the aqueous cleavage of the Si-O bond of SiH2(OSiH3)-OSiH3 (a cluster model of hydrogen silsesquioxane) by F⁻ (3 further explicit waters, etchant at 1 mol/L, associative path) was studied in ωB97M-V/C-PCM//B3LYP-D4 (remark: this method missed its lab check; rough, as its top isn't a saddle), where its ΔG‡ at 25 °C (maximum rise in G from the reactants or any prior minimum) equals 118.5 kJ mol⁻¹ and its lg(k/s⁻¹) per bond from Eyring theory at 25 °C and c(etchant) = 1 mol/L equals -8.0.
the gas-phase dissociative electron attachment e⁻ + SnBrI → SnBr + I⁻ was studied in CCSD(T)//ωB97X-D3(BJ) (remark: not checked against measurements), where its thermochemical onset at 0 K equals -0.32 eV.
Si/Ti-terminated Ti$_5$Si$_3$(0001) with adsorbed CH$_3$NCH was studied in rev-vdW-DF2 (remark: the program warned about an electronic state), where its q$_{ads}$ (Bader) equals -1.52 e, its ΔWF on adsorption, 1.44 nm² per adsorbate equals -0.48 eV and its top harmonic vibrational frequency of the adsorbed species equals 3005 cm⁻¹.
Within r2SCAN+rVV10 on r2SCAN geometries, an extra Mo atom in hydrogenated amorphous silicon carbonitride (SiCN:H) with 39% H (mean over cells' lowest sites) (remark: not checked against measurements; the glass is a bond-switching model) is found to have an E(+2/+1) - E$_{VBM}$ of 0.49 eV and an E(+1/0) - E$_{VBM}$ of 1.15 eV.
the fragmentation of an isolated Co(SiH$_3$)(CO)$_4$ molecule into Co(SiH$_3$)(CO)$_3$⁻ and CO upon electron attachment was studied in B2GP-PLYP-D3(BJ)//ωB97X-D3(BJ) (remark: not checked against measurements; the double hybrid and the other functionals disagree; spin-contaminated), where its thermochemical onset at 0 K equals 1.43 eV.
Within DD-PBE0, interstitial H in amorphous InGaZnO4 (cooled at 3 K/ps) (168-atom sample no. 5, Fermi level at the conduction band minimum, against ½H2) (remark: a learned potential made the glass; the activation energy is too high, to judge by measurements) is found to have a ΔE$_f$(min) + ΔE$_m$(long-range) for charge state +1 of 0.72 eV.
H_i in a-Ga-Zn-O (Ga:Zn = 5:1) (174-atom sample no. 1, Fermi level at the conduction band minimum, against ½H2) was studied in HSE06 (relaxed in HSE06) (remark: a learned potential made the glass; not checked against measurements; includes a lasting rearrangement of the glass), where its formation energy of a hydroxyl with two nearby trapped electrons at the most stable site in charge state -1 equals 0.14 eV.
The reaction Si-O + HF → Si-F + H-O of one molecule with one Si-O bond in non-crystalline MgSiO$_3$ (at one 1.61 Å bond picked as typical, with the attacked Si bonded to 4 O, and the leaving O to 2 Si and 1 Mg at angles of 126° and 130° to the bond) was studied in PBE0-D3(BJ) on r2SCAN+rVV10 geometries (remark: a learned potential made the glass), where its calculated supercell bandgap at the Γ point prior to insertion of the molecule equals 6.43 eV and its calculated HOMO–LUMO gap of the reactant-complex cell at Γ equals 6.37 eV.
Within r2SCAN-D4//ωB97X-D3(BJ), the Os⁺ + Cl⁻ ion-pair channel in gas-phase electron–OsCl collisions (remark: not checked against measurements; includes a large, rough spin-orbit shift) is found to have a thermochemical onset at 0 K of 8.62 eV.
Within rev-vdW-DF2, the elementary step SiH$_2$Cl* + * → SiH$_2$* + Cl* on Ru(0001) (remark: this method missed its lab check) is found to have an E$_a$ from the adsorbed reactant of 0.29 eV.
the elementary step OCHNCHO* + * → CHNCHO* + O* on Cu(111) was studied in r2SCAN+rVV10//rev-vdW-DF2 (remark: the same calculation in rev-vdW-DF2 missed its lab check), where its E$_a$ from the adsorbed reactant equals 2.29 eV.
Within r2SCAN+rVV10, a free-standing (001) film of 6 cation layers cut from polar orthorhombic (Pca21) HfO2 (polar axis c, 1×2 cell, with 3 × (OH⁻ added on the positive face and H⁺ added on the negative face) per 52 Å² cell) (remark: not checked against measurements; sensitive to the arrangement of H) is found to have a vacuum level of the positively polarized surface relative to the negatively polarized surface of 0.72 eV.